{"compound": "BaAcAgTe₃", "space_group": "Pnma", "method": "an optimally tuned hybrid (PBE-based)", "optimally tuned αSR [%]": 40.1, "spread of the Wannier function used for tuning [Å²]": 3.45}